crystal, case, method, remark, (+4/+2) charge transition level above the VBM of amorphous InGaZnO4 [eV]
an O vacancy with added 2 H near the interface of amorphous SiO2 on amorphous InGaZnO4 (model 2), 1.8 Å into the amorphous SiO2 from interface 2, TASK, one site in one model; the passivant doesn't stay bonded at the defect; its depth differs with its charge; the same calculation in HSE06 missed its lab check, 1.31